Simulation summary

Co2RhPt2 in P4/m
functional: r2SCAN
site magnetic moment (max.): 2.22 μB
spontaneous magnetization: 0.98 T
abs((N_↑ − N_↓)/(N_↑ + N_↓)) at E$_F$: 45 %
energy of the lowest non-ferromagnetic order relative to the ferromagnetic state: 47 meV per magnetic atom

Ce3TlC in Pm-3m
functional: r2SCAN
site magnetic moment (max.): 0.75 μB
spontaneous magnetization: 0.24 T
abs((N_↑ − N_↓)/(N_↑ + N_↓)) at E$_F$: 59 %
energy of the lowest non-ferromagnetic order relative to the ferromagnetic state: 10 meV per magnetic atom

monoclinic MnNiNa$_2$O$_4$ in No. 13
functional: r2SCAN+U
remark: the magnetic order is undecided
site magnetic moment (max.): 2.67 μB
spontaneous magnetization: 0.14 T
energy of the lowest non-ferromagnetic order relative to the ferromagnetic state: -20 meV per magnetic atom

tetragonal Mn$_2$LaSrO$_5$ in No. 123
functional: r2SCAN+U
site magnetic moment (max.): 3.70 μB
spontaneous magnetization: 0.00 T
abs((N_↑ − N_↓)/(N_↑ + N_↓)) at E$_F$: 0.0 %
energy of the lowest non-ferromagnetic order relative to the ferromagnetic state: -100 meV per magnetic atom

monoclinic IrNiNa$_2$O$_4$ in No. 10
functional: r2SCAN+U
site magnetic moment (max.): 1.64 μB
spontaneous magnetization: 0.00 T
energy of the lowest non-ferromagnetic order relative to the ferromagnetic state: -32 meV per magnetic atom

monoclinic Rb$_2$Fe$_3$O$_8$B$_2$ in No. 5
functional: r2SCAN
site magnetic moment (max.): 3.61 μB
spontaneous magnetization: 0.22 T
energy of the lowest non-ferromagnetic order relative to the ferromagnetic state: -129 meV per magnetic atom

tetragonal Mg$_2$Gd$_2$Sr in No. 139
functional: PBE
site magnetic moment (max.): 7.19 μB
spontaneous magnetization: 0.00 T
abs((N_↑ − N_↓)/(N_↑ + N_↓)) at E$_F$: 0.0 %
energy of the lowest non-ferromagnetic order relative to the ferromagnetic state: -28 meV per magnetic atom

VO2 in P21/c
functional: r2SCAN+U
site magnetic moment (max.): 0.80 μB
spontaneous magnetization: 0.35 T
energy of the lowest non-ferromagnetic order relative to the ferromagnetic state: 14.1 meV per magnetic atom

VWC2 in R3m
functional: r2SCAN
remark: the magnetic order is undecided
site magnetic moment (max.): 0.37 μB
abs((N_↑ − N_↓)/(N_↑ + N_↓)) at E$_F$: 15 %

rhombohedral Mo$_2$Cs$_3$Cl$_9$ in No. 160
functional: r2SCAN+rVV10
site magnetic moment (max.): 1.69 μB
spontaneous magnetization: 0.00 T

tetragonal Mn$_4$NaKAs$_4$ in No. 123
functional: r2SCAN
site magnetic moment (max.): 3.79 μB
spontaneous magnetization: 0.00 T
abs((N_↑ − N_↓)/(N_↑ + N_↓)) at E$_F$: 0.0 %
energy of the lowest non-ferromagnetic order relative to the ferromagnetic state: -296.6 meV per magnetic atom

KNiO2 in Cmcm
functional: r2SCAN+rVV10
remark: the magnetic order is undecided
site magnetic moment (max.): 0.64 μB
spontaneous magnetization: 0.17 T

rhombohedral CrFeCu$_2$O$_4$ in No. 166
functional: r2SCAN+U
site magnetic moment (max.): 3.99 μB
spontaneous magnetization: 0.26 T
energy of the lowest non-ferromagnetic order relative to the ferromagnetic state: -3 meV per magnetic atom

orthorhombic MnNiF$_4$ in No. 26
functional: r2SCAN+U
site magnetic moment (max.): 4.24 μB
spontaneous magnetization: 0.46 T
energy of the lowest non-ferromagnetic order relative to the ferromagnetic state: -14.4 meV per magnetic atom

monoclinic MnCoBa$_2$O$_6$ in No. 12
functional: r2SCAN+U
site magnetic moment (max.): 2.55 μB
spontaneous magnetization: 0.00 T
energy of the lowest non-ferromagnetic order relative to the ferromagnetic state: -19 meV per magnetic atom

cubic plutonium hexaboride in No. 221
functional: PBE
site magnetic moment (max.): 5.00 μB
spontaneous magnetization: 0.00 T
abs((N_↑ − N_↓)/(N_↑ + N_↓)) at E$_F$: 0.0 %
energy of the lowest non-ferromagnetic order relative to the ferromagnetic state: -98 meV per magnetic atom